Calculated properties

ordered CdSe0.25Te0.75 [R3m] ((10-10) biaxial strain, ε∥ = +3%, ε⊥ = 0) was studied in DFT-PBEsol, where its average nearest-neighbour interatomic distance equals 2.788 angstrom, its shortest Cd–neighbor distance in the first coordination shell equals 2.691 angstrom and its d_max from Cd to its first coordination shell equals 2.880 angstrom.

Within PET-OMat-S (machine-learned potential), ordered NiGe0.25Si0.75 [R3] ((10-10) in-plane biaxial strain of -0.75%) is found to have a V/N of 11.8 Å^3/atom.

GeHfO4 [P-6m2] was studied in DFT-PBE, where its calculated bandgap equals 4.64 eV.

Within HSE06@PBE, the barium oxide BaO [Fm-3m] (in the SrO lattice) is found to have a calculated Eg (direct) of 2.548 eV. In experiments on unstrained BaO (NaCl type, Fm-3m), the smallest direct gap is 3.98 eV (single crystal, 2 K, direct gap at X point).